DFT results

ωB97M-V/SMD//B3LYP-D4 with no outer waters run on aqueous [Ce(C6H5O7)(H2O)5]⁺ ion, dodecahedral, singlet, ligand bound by 1 alcohol O and 2 carboxyl O, protonated at carboxyl O; ligand, in any protonation state: citrate finished: HOMO energy level (E_HOMO) = -10.113 eV, LUMO energy level (E_LUMO, potentially a diffuse state) = -1.889 eV, solvation energy ΔE_solv in implicit solvent = -632.6 kJ mol⁻¹, dipole moment about the center of mass = 38.61 D
ωB97M-V/SMD//B3LYP-D4 with no outer waters run on aqueous [Ti(C3H2O4)(H2O)4]⁺, octahedral, doublet, ligand bound by 2 carboxyl O; ligand, in any protonation state: malonate finished: HOMO energy level (E_HOMO) = -8.815 eV, LUMO energy level (E_LUMO, potentially a diffuse state) = 0.403 eV, solvation energy ΔE_solv in implicit solvent = -543.7 kJ mol⁻¹, dipole moment about the center of mass = 26.47 D